Calculated properties

| compound | space group | case | functional | remark | result |
|---|---|---|---|---|---|
| clean InAs(111)B-2×2 | - | reaction PH3(g) → PH2* + H* (dissociative adsorption) at two atoms of one trimer (bare As and bare As), 1.92 nm² cell | RPBE//r2SCAN+rVV10 | not checked against measurements; other bonds change too | product energy referenced to the separated reactants 1.54 eV |
| trigonal Nb2N | No. 162 | iridium diffusion by exchange with a vacancy, Nb sublattice, paired with V_Nb, rich limits at the elemental references or the onset of spontaneous vacancy formation, other compounds not considered | RPBE on r2SCAN geometries | the same calculation in r2SCAN missed its lab check; diffusion in real samples may be far faster | diffusion activation energy at the equilibrium vacancy concentration under Nb-rich conditions 4.92 eV; diffusion activation energy at the equilibrium vacancy concentration under N-rich conditions 3.71 eV |
| the aqueous cleavage of the Si-Si bond of Si(OH)2-Si on an edge of a ten-atom cage cut from silicon and capped with H, as on a (100) face (a cluster model of silicon) by HF2⁻ with NH4⁺ | - | 3 further explicit waters, etchant at 1 mol/L, its parts already together, associative path | LC-ωPBE-D3(BJ)/SMD//B3LYP-D4 | this method missed its lab check | Gibbs energy change ΔG for forming the prereaction complex from the separated reactants at 25 °C 10.3 kJ mol⁻¹; Gibbs free energy change at 25 °C from the separated reactants to transition state 1 (Si-F bond-forming step) 50.7 kJ mol⁻¹; free-energy difference at 25 °C (first intermediate, an adduct, minus separated reactants) 46.1 kJ mol⁻¹; G(TS2) − G(separated reactants) for the Si–Si bond-breaking step at 25 °C 60.3 kJ mol⁻¹; ΔG(separated reactants → Int2) at 25 °C, with the bond cleaved and a new substituent on the central atom 49.7 kJ mol⁻¹; ΔG‡ of TS3 (step with 3 H transfers) with respect to the separated reactants at 25 °C 54.8 kJ mol⁻¹ |
| bare Si(100)-p(2×2) surface with asymmetric dimers | - | one impact of a neutral 25 eV Kr atom, normal incidence, aimed 0.1 Å from the topmost Si atom, impact parameters 0.10 Å to top-layer Si and 1.82 Å to Si lying 1.4 Å below the top, slab temperature 0 K, depth measured from the topmost host atom (negative above it) | r2SCAN molecular dynamics | one trajectory, not a mean | depth of the impinging particle after 69.8 fs of simulation time -0.09 Å; depth of the impinging particle after 121.3 fs of simulation time 1.18 Å; depth of the impinging particle after 205.3 fs of simulation time 1.41 Å; depth of the impinging particle after 304.3 fs of simulation time -0.31 Å; depth of the impinging particle after 358.3 fs of simulation time -1.54 Å |
| cubic RuSi | No. 221 | (110)[001] shear superimposed on a constant hydrostatic tensile stress of 2 GPa, other stress components relaxed, stress and strain relative to the hydrostatic state | PBEsol | past the first instability in r2SCAN | τ_true(γ = 35%) 16.3 GPa; τ_true(γ = 38.5%) 16.1 GPa |
| fluorinated (001) surface of monoclinic HfO2 with a bridging F coverage of 7.6 nm⁻² | - | Cl atom (bonded to Ti; Cl-Ti 2.19 Å) of intact adsorbed TiCl4, coverage 0.95 × 10¹⁴ cm⁻² | r2SCAN ΔSCF on r2SCAN+rVV10 geometries | its lab check passed, but had no case like this; one of several forms of this termination; the surface is metastable, as it has a lower form | binding energy E_b of the chlorine 2p3/2 level with respect to the vacuum level of the surface without adsorbates (calibrated to one measured line) 204.37 eV |
| anatase TiO2 | - | aluminum–yttrium defect pair (Al_Ti–Y_Ti), charge -2, atom: O with 1 Ti at 1.82 Å, 1 Al at 1.85 Å and 1 Y at 2.10 Å, 1.9 Å from the defect | PBEsol ΔSCF on r2SCAN geometries | such values missed their lab check | O 1s core-level shift (CLS) referenced to the ideal bulk crystal -0.25 eV |
| GaSb (F-43m) with P on 3.12% of the Sb sites (5.5×10²⁰ cm⁻³) | - | periodic array of neutral dopants, at the undoped r2SCAN+rVV10 lattice | r2SCAN | - | mean lattice strain Δa/a on cell relaxation -0.343 %; dopant lattice expansion coefficient β = (Δa/a)/N -6.24 Å³ |
| amorphous In-Ga oxide (In:Ga = 2:1) | - | O atom (bonded to 3 In and 1 Ga; 3.99 Å from the defect) at an O vacancy (charge +2; the missing O was bonded to 2 In and 2 Ga; nearest metals Ga at 2.3 Å, Ga at 2.3 Å, In at 2.4 Å, In at 2.4 Å and In at 3.6 Å) | r2SCAN | not checked against measurements; a learned potential made the glass; without the cell's charged background, about 0.2 eV higher per unit of positive charge; with the core hole its sign may differ | O 1s binding energy shift in the initial-state approximation, relative to the O mean in the pristine film 0.68 eV; ΔE_B(O 1s, initial state) with respect to the same site in the defect-free cell 0.61 eV |
| gaseous CH2(SiCl3)2 | - | name: bis(trichlorosilyl)methane | G0W0@ωB97X-D3(BJ)//ωB97X-D3(BJ) | not checked against measurements | binding energy of occupied level 12, counted from the highest, with levels of like energy grouped 23.5 eV; binding energy of occupied level 13, counted from the highest, with levels of like energy grouped 25.6 eV; binding energy of occupied level 14, counted from the highest, with levels of like energy grouped 26.6 eV |
| N DB with three Ga back bonds near the Si3N4/GaN interfaces on the polar faces | - | 0.8 Å into the GaN from interface 2, the N face, (000-1), of GaN against Si3N4, total charge 0, reaction: N• + H2 → N-H + H | r2SCAN+rVV10 | one path at one site in one model; not checked against measurements | reaction energy from isolated reactants to isolated products -0.14 eV |
| amorphous In-Ga oxide (In:Ga = 1:5) | - | In atom (bonded to 6 O at 2.07 to 2.44 Å), defect-free, quenched sample 5 | HSE06 on r2SCAN geometries | such values missed their lab check, which had only other elements; a learned potential made the glass | ¹¹⁵In C_Q 354 MHz |
| clean c-TaN(100) with a distorted structure | - | surface Ta atom (bonded to 5 N, and to N of the adsorbate; 0.6 Å below the adsorbate-free surface's top heavy atom) beside intact adsorbed HNMe2, coverage 0.65 × 10¹⁴ cm⁻² | r2SCAN+rVV10 | the thin slab distorts; the surface is metastable, as it has a lower form | minimum bond distance r_min(Ta–N) 2.22 Å; max. Ta-N bond distance 2.27 Å; substrate–adsorbate bond distance d(Ta–N) 2.34 Å |
| initially unpassivated copper (100) surface with fluorine adsorbed to an areal density of 11.8 atoms/nm² | - | reaction HF(g) → F(surface) + 1/2 H2(g), lateral cell area of 1.01 nm² | RPBE//r2SCAN+rVV10 | r2SCAN+rVV10 missed its lab check; a rebuilt layer, which a real surface needn't reach | average reaction energy from zero to this coverage 0.31 eV |
| 4H-SiC | - | carbon–phosphorus defect pair (C_Si–P_Si), both defects at cubic (k) sites of the Si sublattice, net magnetic moment 1 μB when the charge is 0 and 0 μB when it is -1 | HSE06 | one charge is never the lowest (negative U); such energies were too low in their lab check | E_opt (vertical), electron photoionization to the conduction band from charge -1 1.01 eV; vertical optical emission energy, defect to valence band, charge -1 before capture 2.13 eV |
| Si-doped tetragonal Hf0.75Zr0.25O2 (P42/nmc) with 3.12% of the cation sites substituted | - | fully relaxed, single Hf23Zr8SiO64 SQS | r2SCAN | not checked against measurements; the tetragonal cell is distorted, and is tetragonal only on average | shortest lattice parameter of the pseudocubic cell 5.062 Å; middle pseudocubic lattice parameter 5.083 Å; max(a_pc, b_pc, c_pc) 5.224 Å |